{"formula": "gaseous SeH(vinyl)⁺", "case": "doublet, cation of: hydrido(vinyl)selenium", "xc": "ωB97X-D3(BJ)", "zero-point energy [eV]": 1.372, "lowest harmonic wavenumber [cm-1]": 314, "highest harmonic wavenumber [cm-1]": 3272}
{"formula": "gaseous SnMe3(CH2SiMe3)⁺", "case": "doublet, cation of: trimethyl(trimethylsilylmethyl)tin", "xc": "ωB97X-D3(BJ)", "zero-point energy [eV]": 6.712}
{"formula": "gaseous HfCl3(dmp)⁺", "case": "doublet, cation of: trichloro(3-dimethylaminopropyl)hafnium", "xc": "ωB97X-D3(BJ)", "zero-point energy [eV]": 4.668}
{"formula": "gaseous RhCp(N2)⁺", "case": "doublet, cation of: (cyclopentadienyl)(dinitrogen)rhodium", "xc": "ωB97X-D3(BJ)", "zero-point energy [eV]": 2.522}
{"formula": "gaseous MgF(NH2)⁻", "case": "doublet, anion of: amidofluoromagnesium", "xc": "ωB97X-D3(BJ)", "zero-point energy [eV]": 0.680, "lowest harmonic wavenumber [cm-1]": 142, "highest harmonic wavenumber [cm-1]": 3633}
{"formula": "gaseous pyridazine", "xc": "ωB97X-D3(BJ)", "zero-point energy [eV]": 2.098}
{"formula": "gaseous HfH(NMe2)2⁺", "case": "singlet, cation of: bis(dimethylamido)hydridohafnium", "xc": "ωB97X-D3(BJ)", "zero-point energy [eV]": 4.654}
{"formula": "gaseous MoH2F3", "case": "name: trifluorodihydridomolybdenum", "xc": "ωB97X-D3(BJ)", "zero-point energy [eV]": 0.565, "highest harmonic wavenumber [cm-1]": 2128}